clean W(110) vs. a-Si$_3$N$_4$, σ(NH$_2$) = 4.3 nm⁻², σ(NH) = 4.3 nm⁻², initial uptake of HfCl4 after the inhibitor hexafluoroacetylacetone (enol) (100 Pa; a full layer wherever it stays), precursor at 10 Pa by transition-state theory on r2SCAN+rVV10 (no better than guessing on published processes) (remark: this method missed its lab check on sticking probabilities; first steps on ideal surfaces, not a film's selectivity; one patch of a glass that a learned potential made; the limits are for a further step that takes 1 s or no time; the slab has a lower form; this approach missed its lab check on selectivity; uptake on W(110) is rough) → lower limit of log10 of the uptake rate on W(110) over that on Si3N4 (250 °C) 11.0, lower limit of log10 of the uptake rate on W(110) over that on Si3N4 (350 °C) 7.2, upper limit of log10 of the uptake rate on W(110) over that on Si3N4 (250 °C) 13.5, upper limit of log10 of the uptake rate on W(110) over that on Si3N4 (350 °C) 12.2